First-principles data

Sc2HfPd3Ge3 [#38], (010) face, 5.8-Å-thick slab
functional: hybrid DFT (HSE06)
remark: doubtful: it includes the strain energy of another functional's geometry
surface energy σ: 1.83 J/m2

Sc2RhGa3 [P63/mmc], (10-10) surface, 9.1 Å film
functional: hybrid DFT (HSE06)
remark: doubtful: it includes the strain energy of another functional's geometry
surface energy σ: 1.35 J/m2

RbCrVCl6 [#149], (11-20) face, 12.4-Å-thick slab
functional: DFT-PBEsol
surface energy σ: 0.30 J/m2

Ca2Bi3 [C2/m], (110) surface, 12.0 Å film
functional: SCAN+rVV10
remark: doubtful: it includes the strain energy of another functional's geometry
surface energy σ: 0.57 J/m2

CoNiSn4 [R-3m], (11-20) surface, 8.7 Å film
functional: DFT-PBEsol
surface energy σ: 0.93 J/m2

Ta2VFe [#225], (110) face, 6.5-Å-thick slab
functional: MS0
remark: doubtful: it includes the strain energy of another functional's geometry
surface energy σ: 2.93 J/m2

LaIrSb [#189], (10-10) face, 19.4-Å-thick slab
functional: hybrid DFT (HSE06)
remark: doubtful: it includes the strain energy of another functional's geometry
surface energy σ: 0.88 J/m2

Zr2CSi [#31], (100) face, 4.8-Å-thick slab
functional: PET-OMat-S (machine-learned potential)
surface energy σ: 1.78 J/m2

RhPt2Zn3 [P4/mmm], (110) surface, 10.7 Å film
functional: DFT-PBEsol
surface energy σ: 1.72 J/m2

Ag2CuSnSe4 [#82], (100) face, 5.9-Å-thick slab
functional: r2SCAN+D3(BJ)
remark: doubtful: it includes the strain energy of another functional's geometry
surface energy σ: 0.62 J/m2

Pt2Au [#139], (110) face, 5.9-Å-thick slab
functional: BEEF-vdW
remark: doubtful: it includes the strain energy of another functional's geometry
surface energy σ: 1.47 J/m2

CoNiCu4 [#156], (11-20) face, 7.5-Å-thick slab
functional: DFT-PBEsol
surface energy σ: 2.21 J/m2

CdGeN2 [I-42d], (110) surface, 8.6 Å film
functional: DFT-PBEsol
surface energy σ: 1.60 J/m2

Ti2Ru3Ni2Al3 [#12], (100) face, 11.9-Å-thick slab
functional: DFT-PBEsol
surface energy σ: 2.47 J/m2

orthorhombic BaCu2Se2, (001) face, 21.3-Å-thick slab
functional: AM05
remark: doubtful: it includes the strain energy of another functional's geometry
surface energy σ: 0.73 J/m2

Mn4GaAl [#65], (100) face, 5.8-Å-thick slab
functional: DFT (r2SCAN)
remark: doubtful: the reference from which the result counts may be unsound
surface energy σ: 0.90 J/m2